Simulation summary

ωB97X-D3(BJ) predicts that the transition state of the gas-phase ligand exchange Ir(acac)(cod) + Si2H6 → IrH(cod) + CH3C(O)CHC(CH3)OSiH2SiH3 (singlet path, step 2 of 2; acac: acetylacetonate, cod: 1,5-cyclooctadiene) has a modulus of the imaginary frequency ω‡ of 129 1/cm, a bond length d_Ir–Si of the additional bond between the two reacting species of 2.52 Å, a Mayer bond order (MBO) of the additional Ir–Si bond linking the reactants of 0.59 and a Hirshfeld group charge Q of the atoms originating from the first reactant of 0.16 e.